Simulation summary

Mo₂Ta₃ (R3̄m, No. 166) by r2SCAN -> formation energy per atom -0.18 eV/atom
Nb₂TiC₂ (Fddd, No. 70) by r2SCAN -> formation energy per atom -0.74 eV/atom
ZrMgLi (P3̄m1, No. 164) by r2SCAN -> formation energy per atom 0.04 eV/atom
Li₂GeS₃ (Cmc2₁, No. 36) by r2SCAN -> formation energy per atom -1.03 eV/atom
Mg2CuAg (P4/mmm) by r2SCAN -> formation energy per atom -0.13 eV/atom
CoP₂ (P2₁/c, No. 14) by r2SCAN -> formation energy per atom -0.52 eV/atom
Sr3AgO4 (Pm-3m) by r2SCAN -> formation energy per atom -2.25 eV/atom
IrNbTa₂ (Fm3̄m, No. 225) by r2SCAN -> formation energy per atom -0.45 eV/atom
Ga₂BeS₄ (I4̄2m, No. 121) by r2SCAN -> formation energy per atom -0.94 eV/atom
tetragonal RuTa by r2SCAN -> formation energy per atom -0.35 eV/atom
Ti3InO (Pm-3m) by r2SCAN -> formation energy per atom -1.25 eV/atom
AlRh₄Si₃ (R3, No. 146) by r2SCAN -> formation energy per atom -0.87 eV/atom
Ac6IrO12 (R-3) by r2SCAN -> formation energy per atom -3.06 eV/atom
Al₃Ni₂Ba (P6/mmm, No. 191) by r2SCAN -> formation energy per atom -0.32 eV/atom
B20 RhSi (P2₁3, No. 198) by r2SCAN -> formation energy per atom -0.81 eV/atom; vs measured: formation enthalpy -122.17 kJ/mol
YSb₃Se₆ (P2₁/m, No. 11), spin-paired calculation by r²SCAN+rVV10 -> formation energy per atom -0.74 eV/atom